Calculated properties

Compound; Symmetry; Theory; Remark; Result
LaNiO6Cl; P312; mBEEF; not the ground state; calculated energy band gap 1.6 eV
Rb2Ga2PbSn; P4mm, no. 99; MACE-MPA-0 (machine-learned potential); -; E_f -0.2 eV/atom
FePd3Ni4; Immm, no. 71; PBEsol; -; net spin moment 0.9 μB/atom
KMg3CdP3; Pmm2, no. 25; PET-OMat-S (machine-learned potential); -; volume 24 Å³/atom